Simulation summary

## C49 TiSi₂(001) surface, 9.0 Å thick film
PBEsol results
work function: 4.57 eV
measured: TiSi2 (Fddd): work function 3.95 eV